DFT results

1. Sn3Ge2S10 (P-3m1): SOGGA electron effective mass m* 0.52 m0
2. Heusler HfPd2Sn (Fm-3m, #225): MS2 D(E) averaged from about 0.2 eV below to about 0.2 eV above EF 0.389 states/eV per atom, avg. Fermi velocity vF 5.277 10⁵ m/s
3. Cs2MgZnAg2Se4 (C222): N12 computed band-gap energy 2.0 eV
4. B1 indium mononitride, -1% [111] uniaxial strain: r2SCAN+rVV10 computed band-gap energy 0.5 eV [experiment: unstrained InN (wurtzite, P63mc): band gap = 0.7 eV (298 K, approximate)]